DFT results

Compound  Symmetry  Functional  Result
KMgAs  #216  DFT (r2SCAN)  calculated Kane energy of the transition across the least direct gap 11.14 eV
AgCaTeF  #129  r2SCAN+rVV10  calculated Kane energy of the transition across the least direct gap 3.51 eV
Ta2Pt3Se8  Pbam  DFT (r2SCAN)  calculated Kane energy of the transition across the least direct gap 0.00 eV
KSn<sub>2</sub>I<sub>5</sub>  #140  r2SCAN+rVV10  calculated Kane energy of the transition across the least direct gap 0.00 eV
Li<sub>4</sub>Mg<sub>2</sub>CS<sub>2</sub>  #164  r2SCAN+rVV10  calculated Kane energy of the transition across the least direct gap 5.35 eV
tetragonal zirconium oxysulfide  -  DFT (r2SCAN)  calculated Kane energy of the transition across the least direct gap 0.00 eV; calculated height of the onset of absorption above the band gap 0.83 eV
SbOF<sub>3</sub>  #2  r2SCAN+rVV10  calculated Kane energy of the transition across the least direct gap 0.00 eV
K2BeTe2  Ibam  r2SCAN+rVV10  calculated Kane energy of the transition across the least direct gap 0.18 eV